crystal, symmetry, method, remark, E_f [eV atom⁻¹]
Zn7S6Te, Imm2, PET-OMAD-S (machine-learned potential), -, -0.74
Hf2N6NbTi3, "P-3m1, No. 164", HSE06, doubtful: it includes the strain energy of another functional's geometry, -1.65
Pb4S3Te, C2/m, PBEsol, -, -0.49
F6MnV, "R-3, No. 148", r²SCAN+rVV10, not the ground state, -3.07
AlBiCa2O6, "R3, No. 146", RPA@r²SCAN, -, -2.52
Au2HfPd3, "Cmmm, No. 65", BEEF-vdW, -, -0.55
W3Mo6MnCr2, Imm2, PBEsol, -, 0.06
LaNSc2Se2, "P-3m1, No. 164", PBEsol, -, -1.72
GeLa3, "I4/mmm, No. 139", HSE06, doubtful: it includes the strain energy of another functional's geometry, -0.34
ScSi2NbO8, I-4m2, LDA, -, -3.28
BaCd2P2, "I4/mmm, No. 139", PET-OMAD-S (machine-learned potential), -, -0.54
FeRhAl2, P4/mmm, RPA@PBEsol, doubtful: it includes the strain energy of another functional's geometry, -0.68
AsBaRu, "P4/nmm, No. 129", AM05, doubtful: it relaxed to a cell whose proportions differ from the given one's by over 8%, -0.65
BiCd2O6Sb, "R-3, No. 148", SCAN+rVV10, -, -1.42
Sc2Cu2GeSn, P3m1, HSE06, -, -0.66
Ag2HfIr, "P4/mmm, No. 123", r2SCAN, -, -0.18